Calculated properties

Si(111) with a single hydrogen atom chemisorbed on each first-layer silicon atom, etch step (*Si)SiHF2 + H2O(g) → *SiH + SiHF2(OH)(g) (H2O breaking the last Si-Si back bond), 1.15 nm² cell by r2SCAN+rVV10 (remark: its k-points omit Γ, so the gap may be too wide) → vacuum-referenced energy of the slab's lowest unoccupied state after reaction and desorption of any volatile product -3.62 eV
(110) face of rutile TiO₂ without adsorbates, etch step SF4(g) → F (on 1 Ti) + SF3 (on 1 O) (SF4 breaking its S-F bond), 1.15 nm² cell by r2SCAN+rVV10 (remark: not checked against measurements; no saddle was found; sensitive to the slab's thickness; the barrier from the intact adsorbed state is unknown) → ETS − EIS 0.00 eV
O₂ occupying one selenium site in suspended monolayer InSe by HSE06 (remark: the defect holds the carrier little better than the perfect sheet does; such values missed their lab check) → trap level Et − Ev (2+/+) -0.46 eV, trap depth Ec − Et (2+/+) 2.72 eV, Fermi-level position of the +2/+1 charge-state transition, with the vacuum level as zero -6.89 eV, trap level Et − Ev (+/0) -0.19 eV, trap depth Ec − Et (+/0) 2.45 eV, Fermi-level position of the +1/0 charge-state transition, with the vacuum level as zero -6.62 eV
Al₂O₃-on-silicon system with (001) substrate orientation, model's 10 Si atoms bonded to two O and two Si in the Si in a stack by PBEsol on HSE06 geometries (remark: atoms' shifts narrowly missed their lab check; one small model of the interface; the frozen core made Si's shifts 12% too large in test molecules) → average initial-state Si 2p core-level shift relative to the mean binding energy inside the silicon 0.90 eV, lowest initial-state Si 2p BE shift with respect to the average line position in the Si interior 0.40 eV, highest Si 2p binding energy shift in the initial-state approximation, referenced to the average inside the silicon 1.72 eV
rhodium–antimony neutral-atom pair in isolation, lowest electronic state found by scalar-relativistic r2SCAN → energy of the next electron configuration found above the lowest at 0.35 Å separation 0.80 eV, energy of the next electron configuration found above the lowest at 0.45 Å separation 0.02 eV, energy of the next electron configuration found above the lowest at 0.5 Å separation 0.14 eV, energy of the next electron configuration found above the lowest at 0.6 Å separation 0.58 eV, energy of the next electron configuration found above the lowest at 0.7 Å separation 0.90 eV, energy of the next electron configuration found above the lowest at 0.9 Å separation 0.49 eV
AlN(101̄0) surface with every top-layer Al capped by one NH₂ and every top-layer N capped by one H, reaction N-H* + SiMe3(NMe2) → N-SiMe3* + HNMe2 (first ligand exchange), 0.93 nm² cell by r2SCAN+rVV10 (remark: this method missed its lab check on barriers) → activation energy from the adsorbed state 1.87 eV, transition state energy with respect to the isolated reactants 1.27 eV, activation energy of the reverse reaction starting from the adsorbed products 1.91 eV, overall reaction barrier, maximum energy rise from any state to a subsequent state, including product desorption 1.87 eV
SiH₃SiHSiH₃ dissociation into SiH₃SiH and SiH₃ on the Ni-terminated (100) surface of δ-Ni₂Si (lattice axes b < a < c) by optB88-vdW//rev-vdW-DF2 (remark: not checked against measurements; a bond is so stretched that an adsorbate may be little more than its pieces) → surface reaction energy ΔE, each adsorbate in its own cell -0.21 eV
boron–bromine neutral-atom pair in isolation, lowest electronic state found, relative to the separate atoms by scalar-relativistic LDA (remark: not checked against measurements) → interatomic potential energy U(r) at r = 0.4 Å 751.6 eV, interatomic potential energy U(r) at r = 0.45 Å 542.0 eV, interatomic potential energy U(r) at r = 0.5 Å 398.5 eV, interatomic potential energy U(r) at r = 0.6 Å 229.0 eV, interatomic potential energy U(r) at r = 0.7 Å 140.9 eV, interatomic potential energy U(r) at r = 0.8 Å 89.13 eV